| Formula | Space group | Case | experimental value | Functional | Result |
|---|---|---|---|---|---|
| GdScCBr | #160 | - | - | r²SCAN | crystallographic density D_x 6.33 g/cm3; E_compound − E_competing phases 36 meV atom⁻¹; cohesive energy of the solid 5.37 eV/atom; density of states at the Fermi energy 0.31 per eV per atom |
| CaAu5 | F-43m | - | - | r2SCAN+rVV10 | crystallographic density D_x 14.64 g/cm3; E_compound − E_competing phases 3 meV atom⁻¹; cohesive energy of the solid 3.97 eV/atom; density of states at the Fermi energy 0.24 per eV per atom |
| trigonal yttrium oxide sulfide | - | - | density = 4.86 g/cm³ | r²SCAN | crystallographic density D_x 4.89 g/cm3; cohesive energy of the solid 6.89 eV/atom |
| zircon (ZrSiO4) | - | - | density = 4.5 g/cm³ (zircon, approximate theoretical density) | r²SCAN | crystallographic density D_x 4.63 g/cm3; E_compound − E_competing phases -40 meV atom⁻¹; cohesive energy of the solid 7.04 eV/atom |
| LiSrBr3 | #62 | - | - | r2SCAN+rVV10 | crystallographic density D_x 4.18 g/cm3; E_compound − E_competing phases -7 meV atom⁻¹; cohesive energy of the solid 3.76 eV/atom |
| Th2GaAs | R-3m | - | - | r²SCAN | crystallographic density D_x 9.02 g/cm3; E_compound − E_competing phases 109 meV atom⁻¹; cohesive energy of the solid 5.39 eV/atom; density of states at the Fermi energy 0.30 per eV per atom |
| LiMg2TcH6 | R-3 | no spin | - | r²SCAN | crystallographic density D_x 3.26 g/cm3; cohesive energy of the solid 2.88 eV/atom |
| 6R-PbI2 | R-3m | - | PbI2 (2H, P-3m1): density = 6.16 g/cm³; PbI2 (P-3m1): cohesive energy = 2.02 eV per atom (heats of formation) | r2SCAN+rVV10 | crystallographic density D_x 5.99 g/cm3; E_compound − E_competing phases -731 meV atom⁻¹; cohesive energy of the solid 2.73 eV/atom |